DFT results

Compound	Symmetry	System	Theory	Result
PbWS₂Te₂	P3m1	-	LDA	volume 22.8 A^3/atom
ZrSnS4	-	sheet	LDA	electron affinity (EA) 6.50 eV
B₂NP	R3̄m	-	PBEsol	electronic DOS in a window of about ±0.2 eV centered on the Fermi energy 0.248 states/eV per atom; average band velocity magnitude at EF 10.07 10⁵ m/s
HfSeTe	Cm	Cm order with 54% unlike pairs	PBE+D3(BJ)	volume 26.9 A^3/atom